Simulation summary

PET-OMAD-S (machine-learned potential) predicts that hexagonal Ti4InSnC2 in P-6m2 (remark: without LO-TO splitting) has a highest zone-center phonon frequency of 636 cm⁻¹.
DFT-PBEsol gives orthorhombic Zr3CuAs in Cmcm (remark: without LO-TO splitting) a highest zone-center phonon frequency of 328 cm⁻¹.
DFT-PBEsol predicts that orthorhombic Pd2PtAuZn in Cmcm (remark: without LO-TO splitting) has a highest zone-center phonon frequency of 228 cm⁻¹.
PET-OMat-S (machine-learned potential) gives Sc2Cu in I4/mmm (remark: without LO-TO splitting) a highest zone-center phonon frequency of 191 cm⁻¹.